DFT results

With r2SCAN, we obtain for aluminum at the lanthanum position paired with germanium at the lanthanum position (Al_{La}–Ge_{La}) in A-La₂O₃ (charge state -3) a net Bader charge of one oxygen atom located 0.9 Å from the centre of the defect of -1.53 e, a net Bader charge of one lanthanum atom located 2.6 Å from the centre of the defect of 2.00 e, a net Bader charge of one lanthanum atom located 2.8 Å from the centre of the defect of 2.09 e, a net Bader charge of one oxygen atom located 2.8 Å from the centre of the defect of -1.50 e, a net Bader charge of one lanthanum atom located 3.0 Å from the centre of the defect of 2.03 e and a q_Bader(O) for one atom 3.0 Å from the defect center (lower of 2 distinct values at this distance) of -1.54 e.

Calculations on Ir on Zr's site in monoclinic ZrO2 (space group P21/c) (net spin 2 μB at charge +1 and 1 μB at charge 0) with HISS (remark: the spin is unsure) yield a ΔQ (+1/0) of 1.59 amu^½ Å and a largest atomic displacement between the +1 and 0 charge states of 0.11 Å.

With r2SCAN+rVV10, we obtain for non-polar orthorhombic (Pbcn) HfO2 with N on 3.12% of the anion sites and F on 3.12% of the anion sites (stress-free, Hf32O60N2F2 cell) (remark: not checked against measurements) a calculated bandgap (counting any defect levels) of 4.57 eV.

Calculations on the etch step (*Si)(*SiH)SiI2 + HI(g) → (*Si)SiI3 + *SiH2 (HI breaking the Si-Si chain bond; once the site has reacted with 1 HI) on hydrogen-terminated silicon (110) with one Si-H bond per top-layer atom (1.25 nm² surface cell) with rev-vdW-DF2//r2SCAN+rVV10 (remark: not checked against measurements) yield an energy of adsorption before reaction (negative = favourable) of -0.29 eV.